{"formula": "GeSiW", "sg": "P4/mmm", "xc": "MACE-MPA-0 (machine-learned potential)", "enthalpy of formation [eV per atom]": -0.10}
{"formula": "SnPtTe4", "sg": "C2/m", "case": "(100) surface, 10.9 Å film", "xc": "r²SCAN", "remark": "doubtful: it includes the strain energy of another functional's geometry", "E_surf [J/m2]": 0.01}
{"formula": "CrIr3Si4", "sg": "R3", "xc": "RPBE", "electronic density of states near the Fermi level (within about 0.4 eV) [states/eV per atom]": 0.552, "degree of spin polarisation around EF [%]": 6.79, "largest on-site spin moment [μ_B]": 0.576}
{"formula": "(110) gamma-copper monoiodide surface", "case": "8.4 Å thick layer", "experiment": "CuI (F-43m): ionisation energy = 5.2 eV", "xc": "PBEsol", "ionization energy [eV]": 4.67}
{"formula": "ordered Ta0.125Nb0.875N", "sg": "Fmm2", "case": "neutral vacant N site (site 3 of 3), 32-atom cell, chemical potentials of the pure elements", "xc": "PET-MAD-S 1.6 (machine-learned potential)", "E_form [eV]": 3.52}
{"formula": "ScSbSe2Te", "sg": "R3m", "xc": "HSE06", "computed band gap [eV]": 0.76}
{"formula": "(001) Ge2Si surface", "sg": "Cmcm", "case": "16.4 Å film with H-terminated surfaces", "xc": "HSE06@PBE", "computed smallest valence-to-conduction band gap at the same k-point [eV]": 0.817}
{"formula": "CdLaLiP2", "sg": "Pmmm", "xc": "r²SCAN", "lattice parameter a [Å]": 4.037, "length of lattice vector b [Å]": 4.167, "c lattice constant [Å]": 5.934}